Computed values

Ta3CrGa2C2 (P3m1)
functional: DFT-r2SCAN
Ta-5d N(E$_{F}$) per eV per Ta atom: 0.59
Cr-3d N(E$_{F}$) per eV per Cr atom: 0.63
Ga-4s N(E$_{F}$) per eV per Ga atom: 0.008
Ga-4p N(E$_{F}$) per eV per Ga atom: 0.11
C-2p N(E$_{F}$) per eV per C atom: 0.061

Mg5Au6Sn (Cmmm)
functional: DFT-r2SCAN
Au-5d N(E$_{F}$) per eV per Au atom: 0.050
Sn-5s N(E$_{F}$) per eV per Sn atom: 0.088
Sn-5p N(E$_{F}$) per eV per Sn atom: 0.39

Pd$_{4}$SiP (Pnma)
functional: DFT-r2SCAN
Pd-4d N(E$_{F}$) per eV per Pd atom: 0.25
Si-3p N(E$_{F}$) per eV per Si atom: 0.24
P-3p N(E$_{F}$) per eV per P atom: 0.53

RbCe$_{2}$Br$_{8}$ (P$\bar{1}$)
functional: r2SCAN+U
Ce-5d N(E$_{F}$) per eV per Ce atom: 0.006
Ce-4f N(E$_{F}$) per eV per Ce atom: 4.38
Br-4p N(E$_{F}$) per eV per Br atom: 0.071

TaMnAl (Imma)
functional: DFT-r2SCAN
Ta-5d N(E$_{F}$) per eV per Ta atom: 0.24
Mn-3d N(E$_{F}$) per eV per Mn atom: 0.32
Al-3p N(E$_{F}$) per eV per Al atom: 0.083

Ni₁₂ZnB₅ (Immm, #71)
functional: DFT-r2SCAN
Ni-3d N(E$_{F}$) per eV per Ni atom: 0.51
Zn-3d N(E$_{F}$) per eV per Zn atom: 0.010
B-2p N(E$_{F}$) per eV per B atom: 0.19

Fe$_{4}$Al$_{3}$Si (P4/mmm)
functional: DFT-r2SCAN
Fe-3d N(E$_{F}$) per eV per Fe atom: 0.61
Al-3p N(E$_{F}$) per eV per Al atom: 0.11
Si-3p N(E$_{F}$) per eV per Si atom: 0.064

CeCuAl (P-62m)
functional: DFT-r2SCAN
Ce-5d N(E$_{F}$) per eV per Ce atom: 0.75
Ce-4f N(E$_{F}$) per eV per Ce atom: 1.55
Cu-3d N(E$_{F}$) per eV per Cu atom: 0.083
Al-3p N(E$_{F}$) per eV per Al atom: 0.30